Simulation summary

Ba3Te2 (#166)
functional: r2SCAN+rVV10
R at λ = 450 nm: 22 %
R at λ = 550 nm: 15 %
R at λ = 633 nm: 13 %
R at λ = 650 nm: 12 %